First-principles data

AM05 run on monoclinic AgP3O8 [C2/m] finished: ΔHf = -1.74 eV per atom
GAM run on PuSi [F-43m] (remark: not the ground state) finished: ΔHf = 0.93 eV per atom
DFT-PBEsol run on orthorhombic Ni3PtFe3Mn [Imm2] finished: ΔHf = -0.06 eV per atom
MACE-MPA-0 (machine-learned potential) run on tetragonal Co3Zr2Y [P4/mmm] finished: ΔHf = -0.25 eV per atom